{"formula": "CaNiF6", "sg": "R-3", "case": "holes in the valence band", "xc": "HSE06 + spin-orbit coupling", "remark": "The holes are so heavy that they may hop rather than move in bands, which the calculation assumes", "Seebeck coefficient at 300 K (doping 1e+18 per cm³) [μV/K]": 819, "Seebeck coefficient at 300 K (doping 1e+19 per cm³) [μV/K]": 621, "Seebeck coefficient at 300 K (doping 1e+20 per cm³) [μV/K]": 422, "Seebeck coefficient at 300 K (doping 1e+21 per cm³) [μV/K]": 225}
{"formula": "silver dicyanamide", "sg": "P3121", "case": "conduction electrons", "xc": "r2SCAN + spin-orbit coupling", "Seebeck coefficient at 300 K (doping 1e+18 per cm³) [μV/K]": -517, "Seebeck coefficient at 300 K (doping 1e+19 per cm³) [μV/K]": -320, "Seebeck coefficient at 300 K (doping 1e+20 per cm³) [μV/K]": -137, "Seebeck coefficient at 300 K (doping 1e+21 per cm³) [μV/K]": -25}
{"formula": "Y2Zr8O19", "sg": "P-4m2", "case": "holes in the valence band", "xc": "r2SCAN + spin-orbit coupling", "remark": "The holes are so heavy that they may hop rather than move in bands, which the calculation assumes", "Seebeck coefficient at 300 K (doping 1e+18 per cm³) [μV/K]": 685, "Seebeck coefficient at 300 K (doping 1e+19 per cm³) [μV/K]": 487, "Seebeck coefficient at 300 K (doping 1e+20 per cm³) [μV/K]": 288, "Seebeck coefficient at 300 K (doping 1e+21 per cm³) [μV/K]": 87}
{"formula": "Cu2AuSbS4", "sg": "I-42m", "case": "holes in the valence band", "xc": "HSE06 + spin-orbit coupling", "Seebeck coefficient at 300 K (doping 1e+18 per cm³) [μV/K]": 464, "Seebeck coefficient at 300 K (doping 1e+19 per cm³) [μV/K]": 283, "Seebeck coefficient at 300 K (doping 1e+20 per cm³) [μV/K]": 152, "Seebeck coefficient at 300 K (doping 1e+21 per cm³) [μV/K]": 57}
{"formula": "Hf3Ir5B2", "sg": "P4/mbm", "case": "conduction electrons", "xc": "r2SCAN + spin-orbit coupling", "remark": "The undoped crystal's own electrons and holes change the coefficient by 10 μV/K or more up to 10²¹ per cm³ at 300 K, up to 10²¹ at 600 K and up to 10²¹ at 900 K, and the second set's often at heavier doping and lower temperature too. Those values hang on the overlap, and on giving electrons and holes the same relaxation time. r2SCAN can close a real gap. HSE06 gives these bands no gap", "Seebeck coefficient at 300 K (doping 1e+18 per cm³) [μV/K]": -1, "Seebeck coefficient at 300 K (doping 1e+19 per cm³) [μV/K]": -1, "Seebeck coefficient at 300 K (doping 1e+20 per cm³) [μV/K]": -1, "Seebeck coefficient at 300 K (doping 1e+21 per cm³) [μV/K]": -1}
{"formula": "BiBO", "sg": "Pca21", "case": "holes in the valence band", "xc": "r2SCAN + spin-orbit coupling", "Seebeck coefficient at 300 K (doping 1e+18 per cm³) [μV/K]": 698, "Seebeck coefficient at 300 K (doping 1e+19 per cm³) [μV/K]": 500, "Seebeck coefficient at 300 K (doping 1e+20 per cm³) [μV/K]": 304, "Seebeck coefficient at 300 K (doping 1e+21 per cm³) [μV/K]": 136}
{"formula": "La2O2(O2)", "sg": "C2/m", "case": "holes in the valence band", "xc": "HSE06 + spin-orbit coupling", "Seebeck coefficient at 300 K (doping 1e+18 per cm³) [μV/K]": 743, "Seebeck coefficient at 300 K (doping 1e+19 per cm³) [μV/K]": 545, "Seebeck coefficient at 300 K (doping 1e+20 per cm³) [μV/K]": 349, "Seebeck coefficient at 300 K (doping 1e+21 per cm³) [μV/K]": 170}
{"formula": "YAgO2", "sg": "P63/mmc", "case": "conduction electrons", "xc": "r2SCAN + spin-orbit coupling", "Seebeck coefficient at 300 K (doping 1e+21 per cm³) [μV/K]": -27}
{"formula": "monoclinic silver antimony sulfide", "sg": "C2/c", "case": "conduction electrons", "xc": "r2SCAN + spin-orbit coupling", "Seebeck coefficient at 300 K (doping 1e+20 per cm³) [μV/K]": -151, "Seebeck coefficient at 300 K (doping 1e+21 per cm³) [μV/K]": -26}
{"formula": "Ga4Se3S", "sg": "P63mc", "case": "holes", "xc": "HSE06 + spin-orbit coupling", "Seebeck coefficient at 300 K (doping 1e+19 per cm³) [μV/K]": 258, "Seebeck coefficient at 300 K (doping 1e+21 per cm³) [μV/K]": 19}
{"formula": "GeAs4Se7", "sg": "P-3m1", "case": "holes in the valence band", "xc": "HSE06 + spin-orbit coupling", "Seebeck coefficient at 300 K (doping 1e+21 per cm³) [μV/K]": 41}
{"formula": "silver copper sulfide", "sg": "Cmcm", "case": "holes in the valence band", "xc": "r2SCAN + spin-orbit coupling", "remark": "The undoped crystal's own electrons and holes change the coefficient by 10 μV/K or more up to 10¹⁹ per cm³ at 600 K and up to 10²⁰ at 900 K, and the second set's often at heavier doping and lower temperature too. Those values, of which some even have their sign reversed, hang on the gap, and on giving electrons and holes the same relaxation time. r2SCAN usually makes a gap too narrow. HSE06 gives these bands a gap of 1.04 eV", "Seebeck coefficient at 300 K (doping 1e+18 per cm³) [μV/K]": 458, "Seebeck coefficient at 300 K (doping 1e+21 per cm³) [μV/K]": 49}